{"compound": "Ta3NbC4", "space_group": "Fmm2", "method": "PBEsol+DMFT", "computed E_gap [eV]": 0.00}
{"compound": "4Hc-tantalum(IV) selenide", "space_group": "P6_3mc", "experiment": "TaSe2 (phase not stated): band gap 0 eV (a metal, no gap)", "method": "rev-vdW-DF2+SOC", "computed E_gap [eV]": 0.00}